Computed values

OH-terminated amorphous HfO2 (6.7 OH nm⁻²), reaction O-[C4H12NSi]* + HfCl4 → O-HfCl3* + [C4H12NSi]Cl at a full inhibitor layer of bis(dimethylamino)dimethylsilane (bound by SiMe2(NMe2)2 + H* → SiC4H12N* + C2H7N; 1.7 per nm²), less one molecule per cell,, 1.19 nm² cell, gas at 10 Pa | transition-state theory on HSE06-D3(BJ)//r²SCAN+rVV10 (remark: not checked against measurements; from a constrained structure, not a true saddle; one patch of a glass that a learned potential made; other bonds change too; with estimated vibrations) | log10 of the net rate per site in s⁻¹, ignoring competing reactions (150 °C): -11.6 | log10 of the net rate per site in s⁻¹, ignoring competing reactions (250 °C): -6.9 | log10 of the net rate per site in s⁻¹, ignoring competing reactions (350 °C): -3.7
OH-terminated amorphous Al2O3 (7.2 OH nm⁻²), reaction O-H* + MoO2Cl2 → O-MoO2Cl* + HCl at a full inhibitor layer of isopropanol (bound by iPrOH + OH* → C3H7O* + H2O; 3.6 per nm²), 1.11 nm² cell, gas at 10 Pa | transition-state theory on optB88-vdW//r²SCAN+rVV10 (remark: not checked against measurements; one patch of a glass that a learned potential made; the slab has a lower form; with estimated vibrations) | log10 of the net rate per site in s⁻¹, ignoring competing reactions (250 °C): -1.1 | log10 of the net rate per site in s⁻¹, ignoring competing reactions (400 °C): -1.2 | log10 of the net rate per site in s⁻¹, ignoring competing reactions (550 °C): -1.2
OH-terminated amorphous SiO2 (4.1 OH nm⁻²), reaction [C2H5O]* + MoF6 → F* + [C2H5O]MoF5 at a full inhibitor layer of ethanol (bound by EtOH + OH* → C2H5O* + H2O; 3.4 per nm²), less one molecule per cell,, 1.45 nm² cell, gas at 10 Pa | transition-state theory on optB88-vdW//r²SCAN+rVV10 (remark: not checked against measurements; one patch of a glass that a learned potential made; the slab has a lower form; with estimated vibrations) | log10 of the net rate per site in s⁻¹, ignoring competing reactions (250 °C): -9.3 | log10 of the net rate per site in s⁻¹, ignoring competing reactions (400 °C): -7.5 | log10 of the net rate per site in s⁻¹, ignoring competing reactions (550 °C): -6.3
amorphous Si3N4 with 4.3 NH2 and 4.3 NH per nm², reaction N-H* + MoCl5 → N-MoCl4* + HCl at a full inhibitor layer of 2,2,6,6-tetramethyl-3,5-heptanedione (enol) (bound by Hthd + NH2* → C11H19O2* + NH3; 1.7 per nm²), less one molecule per cell,, 1.16 nm² cell, gas at 10 Pa | transition-state theory on HSE06-D3(BJ)//r²SCAN+rVV10 (remark: not checked against measurements; an unconfirmed saddle; its edge-sharing tetrahedra may be unusually reactive; its electronic state is in doubt; one patch of a glass that a learned potential made; the adsorbed precursor is ionized, so this holds only at about one per cell; the reference layer relaxed to a lower form; the slab has a lower form; with estimated vibrations) | log10 of the net rate per site in s⁻¹, ignoring competing reactions (250 °C): 4.1 | log10 of the net rate per site in s⁻¹, ignoring competing reactions (400 °C): 4.1 | log10 of the net rate per site in s⁻¹, ignoring competing reactions (550 °C): 4.0
Cu (111), bare, reaction [C4H10N]* + HfCp(NMe2)3 → NMe2* + [C4H10N]Hf(C5H5)(NMe2)2 (HfCp(NMe2)3 = (cyclopentadienyl)tris(dimethylamido)hafnium) at a full inhibitor layer of butylamine (bound by BuNH2 → C4H10N* + ½ H2; 6.1 per nm²), 1.48 nm² cell, gas at 10 Pa | transition-state theory on r²SCAN+rVV10 (remark: not checked against measurements; a surface atom is drawn up, over an unknown barrier; an inhibitor lifts off the surface, over an unknown barrier; from a constrained structure, not a true saddle; the final products' energy is unknown; with estimated vibrations) | log10 of the net rate per site in s⁻¹, ignoring competing reactions (150 °C): -35.0 | log10 of the net rate per site in s⁻¹, ignoring competing reactions (250 °C): -28.8 | log10 of the net rate per site in s⁻¹, ignoring competing reactions (350 °C): -24.6
Mo (110), bare, reaction [C4H9S]* + Hf(NMe2)4 → NMe2* + [C4H9S]Hf(NMe2)3 (Hf(NMe2)4 = tetrakis(dimethylamido)hafnium) at a full inhibitor layer of butanethiol (bound by BuSH → C4H9S* + ½ H2; 5.9 per nm²), 1.54 nm² cell, gas at 10 Pa | transition-state theory on rev-vdW-DF2//r²SCAN+rVV10 (remark: not checked against measurements; an inhibitor lifts off the surface, over an unknown barrier; from a constrained structure, not a true saddle; the final products' energy is unknown; with estimated vibrations) | log10 of the net rate per site in s⁻¹, ignoring competing reactions (150 °C): -81.4 | log10 of the net rate per site in s⁻¹, ignoring competing reactions (250 °C): -67.0 | log10 of the net rate per site in s⁻¹, ignoring competing reactions (350 °C): -57.2
Ru (0001), bare, reaction Ru(chd)(CO)3 → Ru(chd)(CO)2* + CO* (Ru(chd)(CO)3 = tricarbonyl(1,3-cyclohexadiene)ruthenium) at a full inhibitor layer of butanal (bound by butanal → C4H7O* + ½ H2; 3.8 per nm²), 1.57 nm² cell, gas at 10 Pa | transition-state theory on r²SCAN+rVV10 (remark: not checked against measurements; a product has no bond to the surface, and might desorb; an unconfirmed saddle; with estimated vibrations) | log10 of the net rate per site in s⁻¹, ignoring competing reactions (150 °C): -9.0 | log10 of the net rate per site in s⁻¹, ignoring competing reactions (250 °C): -8.0 | log10 of the net rate per site in s⁻¹, ignoring competing reactions (350 °C): -7.5
W (110), bare, reaction C5H7O2* + NH3 → Hacac + NH2* at a full inhibitor layer of acetylacetone (enol) (bound by Hacac → C5H7O2* + ½ H2; 2.7 per nm²), 1.48 nm² cell, gas at 10 Pa | transition-state theory on rev-vdW-DF2//r²SCAN+rVV10 (remark: r2SCAN+rVV10 missed its lab check on layers' densities and losses; the loss may only thin the layer) | log10 of the net rate per site in s⁻¹, ignoring competing reactions (150 °C): -12.2 | log10 of the net rate per site in s⁻¹, ignoring competing reactions (250 °C): -8.4 | log10 of the net rate per site in s⁻¹, ignoring competing reactions (350 °C): -5.8 | log10 of the net rate per site in s⁻¹, ignoring competing reactions (450 °C): -3.9
bare TiN(100), reaction [C2H3O2]* + MoCp2H2 → H* + [C2H3O2]MoH(C5H5)2* (MoCp2H2 = bis(cyclopentadienyl)dihydridomolybdenum) at a full inhibitor layer of acetic acid (bound by AcOH → C2H3O2* + ½ H2; 5.6 per nm²), less one molecule per cell,, 1.78 nm² cell, gas at 10 Pa | transition-state theory on rev-vdW-DF2//r²SCAN+rVV10 (remark: not checked against measurements; a spectator ligand has slipped on or left its metal; from a constrained structure, not a true saddle; the constraint may raise the top; the product can fall back, so it assumes a further step that takes 1 s; with estimated vibrations) | log10 of the net rate per site in s⁻¹, ignoring competing reactions (150 °C): -33.5 | log10 of the net rate per site in s⁻¹, ignoring competing reactions (250 °C): -29.7 | log10 of the net rate per site in s⁻¹, ignoring competing reactions (350 °C): -27.2